Within ωB97X-D3(BJ), the transition state of the gas-phase insertion MoCp2Cl2 + SiF2 → Mo(SiClF2)Cp2Cl (singlet path) (remark: spin-contaminated) is found to have a Mo···Cl separation in the bond undergoing cleavage of 2.93 Å, a Mo-Cl Mayer bond order (breaking bond) of 0.36, a distance between the Mo and Si atoms of the bond being made of 3.21 Å, a MBO(Mo···Si) for the bond being formed of 0.45, a distance between the Si and Cl atoms of the bond being made of 2.19 Å and a MBO(Si···Cl) for the bond being formed of 0.85.
A Zn atom (bonded to 5 O at 1.94 to 2.19 Å) in amorphous ternary oxide containing gallium and zinc in a mole ratio of 1 to 2 (defect-free, quenched sample 3) was studied in LAK on r²SCAN geometries (remark: such values missed their lab check; a learned potential made the glass), where its ⁶⁷Zn quadrupole coupling constant (C_Q) equals 25.5 MHz.